First-principles data

compound & symmetry & system & theory & remark & result & observed \\
\hline
ordered Mg0.75Zn0.25Te & P-43m & - & RPBE & - & orientationally averaged effective hole mass (harmonic average) 0.372 m0; formation energy referenced to the F-43m phases of ZnTe and MgTe 10.86 meV per atom & - \\
LaBO3 & - & (010) film, about 8 Å thick & r²SCAN & - & theoretical bandgap 4.04 eV & - \\
Al2GaN4Y & P3m1 & neutral N vacancy (next to 1 Al), 32-atom simulation cell & LDA & - & total magnetic moment per cell 1 μ_B; largest atomic spin magnetic moment 0.093 μ_B & - \\
Ga2InP3 & P3m1 & Ge substituting for Ga (site 1 of 2), 1 in 8 & LDA & doubtful & total magnetic moment per cell 0.000 μ_B; largest atomic spin magnetic moment 0.000 μ_B & - \\
Ga3Se2S & Cm & sheet, 1 layer & HSE06@PBE & - & VBM depth below vacuum 6.43 eV & - \\
corundum-type titanium(III) oxide & R-3c & (0001) slab, 6.9 Å slab & PBEsol & - & workfunction 3.13 eV & Ti2O3 (R-3c): work function 3.9 eV (single crystal, (10-12) face, UHV cleaved) \\
PSi7 & R-3m & small pair separation & GFN1-xTB (tight binding) & - & pair interaction energy (negative = attractive) -0.236 eV & - \\
MgO3Zn2 & P3m1 & (11-20) slab, 6.5 Å slab & PBE+D3(BJ) & - & electron affinity (EA) 3.90 eV & - \\
Ag2AlCu2 & I4mm & neutral Cu vacancy (8-fold site), 25-atom simulation cell & PBEsol & - & N(E) within ~0.4 eV of EF 0.275 states/eV per atom & - \\
Ta & Pm-3n & (001) surface, 8.5 Å film & PET-OMat-S (machine-learned potential) & - & specific surface energy 2.46 J m⁻² & Ta (bcc, Im-3m): mean surface energy 2.9 J/m² (value for 0 K) \\
CoSiW & Pnma & (100) slab, 12.0 Å slab & PW91 & - & workfunction 4.86 eV & - \\
3R-copper indium oxide & - & - & r²SCAN & - & a 3.312 Å; unit cell dimension c 17.38 Å & a = 3.292, c = 17.388 Å (delafossite) \\
IrMn & P4/mmm & (110) slab, 3.7 Å slab & LDA & - & N(E) within ~0.2 eV of EF 1.450 states/eV per atom; spin polarization P close to the Fermi level 12.93 %; largest atomic spin magnetic moment 2.967 μ_B & - \\
N2TaW & Imm2 & neutral N vacancy (next to 2 Ta and 4 W), 32-atom cell, chemical potentials of the pure elements & PET-MAD-S 1.6 (machine-learned potential) & - & energy of formation 1.32 eV & - \\
rock-salt lithium chloride & Fm-3m & - & PBE & - & maximum phonon frequency at Γ (simulation cell) 210.6 1/cm & - \\
ordered Sn0.125Si0.875 & R3 & neutral Sn vacancy, 32-site supercell, μ_Si at the Si-rich limit & PBEsol & - & energy of formation 2.80 eV & - \\
B1 silver chloride & - & - & PBE & - & theoretical widest DOS gap near the Fermi level EF 0.919 eV; theoretical energy gap between occupied and unoccupied states 0.919 eV & band gap 3.2 eV (298 K) \\
monoclinic sodium azide & - & (100) slab, 17.7 Å slab & LDA & - & VBM depth below vacuum 5.76 eV & - \\
BiClNb & P3m1 & two-dimensional crystal, thickness of 3 layers & rev-vdW-DF2 & doubtful: the differences between the cells may be largely numerical noise or rounding & N(E) within ~0.2 eV of EF 0.567 states/eV per atom & - \\
Au & Fm-3m & (111) surface, 9.6 Å film & PBE & - & nearest-neighbor distance averaged over all atoms 2.944 Å; distance between the top and bottom atomic planes of the slab 7.223 Å; minimum nearest-neighbour distance 2.935 Å & - \\
Al2CuIr & P4/mmm & (110) slab, 8.4 Å slab & WC & doubtful: it includes the strain energy of another functional's geometry & specific surface energy 1.57 J m⁻² & - \\
Ru (ruthenium) & - & (10-10) slab, approx. thickness 7 Å, Ir instead of the outermost Ru & revPBE & - & theoretical bandgap 0.00 eV & - \\
GeHfO4 & P63mc & Ga dopant on a Ge site, substituted fraction x = 1/6 & PW91 & - & total magnetic moment per cell 0.996 μ_B; largest atomic spin magnetic moment 0.097 μ_B & - \\
AlBi2FeO6 & R3 & Sn dopant on a Bi site (site 2 of 2), substituted fraction x = 1/8 & r²SCAN & not the ground state & theoretical widest DOS gap near the Fermi level EF 1.366 eV; theoretical energy gap between occupied and unoccupied states 0.141 eV & - \\